Calculated properties

* Cl–Si(100)(2×1) with one Si–Cl bond per dimer atom, surface Si atom (bonded to Cl and 2 Si, and to Cl of the adsorbate; 2.0 Å below the adsorbate-free surface's top heavy atom) beside reacted Cl2 (split into 2 × Cl (on Si)), 0.85 nm⁻² coverage: r²SCAN ΔSCF on r²SCAN+rVV10 geometries (remark: other products may be lower) Si 2p3/2 core ionization energy (relative to the vacuum level of the surface with no adsorbate, calibrated using one experimental peak) 106.65 eV, ΔEB(Si 2p3/2) relative to the substrate line 1.72 eV, Si 2p3/2 BE shift from the substrate line (initial-state part only) 1.28 eV, Si 2p3/2 final-state shift vs. the substrate line 0.44 eV
* β-Si3N4(0001) (6.0 NH2/nm², 6.0 NH/nm²), Si atom (in Cl2HSi; bonded to H and 2 Cl, and to N of the surface) of the adsorbed product of the step N-H* + SiHCl3 → N-SiHCl2* + HCl, 0.67 nm⁻² coverage: HSE06 ΔSCF on r²SCAN+rVV10 geometries (remark: its lab check passed, but had no case like this; the product may have lower forms) Si 2p3/2 core ionization energy (relative to the vacuum level of the surface with no adsorbate, calibrated using one experimental peak) 106.72 eV, ΔEB(Si 2p3/2) relative to the substrate line 2.04 eV
* CH3-terminated amorphous SiO2 (4.1 Si-CH3 nm⁻²), surface Si atom (bonded to 3 O, and to O of the adsorbate; 2.1 Å below the adsorbate-free surface's top heavy atom) beside reacted CO2 (turned into C2H3O2 (with CH3 from the slab, on Si)), 0.69 nm⁻² coverage: PBEsol ΔSCF on r²SCAN+rVV10 geometries (remark: its lab check passed, but had no case like this; one small patch, and a learned potential made the glass; other products may be lower) Si 2p3/2 core ionization energy (relative to the vacuum level of the surface with no adsorbate, calibrated using one experimental peak) 107.67 eV, ΔEB(Si 2p3/2) relative to the substrate line -0.17 eV
* bare (010) surface of NiSi (space group Pnma, b < a and b < c), surface Si atom (bonded to 4 Ni and Si, and to N of the adsorbate; level with the adsorbate-free surface's top heavy atom) beside intact adsorbed trisilylamine, 0.89 nm⁻² coverage: r²SCAN ΔSCF on r²SCAN+rVV10 geometries (remark: its lab check passed, but had no case like this; the thin slab distorts; the surface is metastable, as it has a lower form; partly dissociated, with a bond stretched by over 18%; at best metastable, as a reacted form is lower) Si 2p3/2 core-level binding energy relative to EF (calibrated against one experimental peak) 100.17 eV, ΔEB(Si 2p3/2) relative to the substrate line 0.61 eV, Si 2p3/2 BE shift from the substrate line (initial-state part only) 0.54 eV, Si 2p3/2 final-state shift vs. the substrate line 0.07 eV
* clean CoSi2(111) surface with Si–Co–Si trilayer termination, surface Si atom (bonded to 3 Co and 2 Si, and to C and Mg of the adsorbate; level with the adsorbate-free surface's top heavy atom) beside intact adsorbed MgCp2, 0.91 nm⁻² coverage: PBEsol ΔSCF on r²SCAN+rVV10 geometries (remark: its lab check passed, but had no case like this; partly dissociated, with a bond stretched by over 18%) Si 2p3/2 core-level binding energy relative to EF (calibrated against one experimental peak) 99.47 eV, ΔEB(Si 2p3/2) relative to the substrate line -0.11 eV
* non-crystalline Al2O3 carrying 7.2 OH per nm² of surface, Si atom (in Cl2HSi; bonded to H and 2 Cl, and to O of the surface) of reacted SiHCl3 (split into Cl2H2OSi (with OH from the slab, with no bond to the surface) and Cl (on Al)), 0.90 nm⁻² coverage: r²SCAN ΔSCF on r²SCAN+rVV10 geometries (remark: its lab check passed, but had no case like this; one small patch, and a learned potential made the glass; the surface is metastable, as it has a lower form; other products may be lower) Si 2p3/2 core ionization energy (relative to the vacuum level of the surface with no adsorbate, calibrated using one experimental peak) 108.01 eV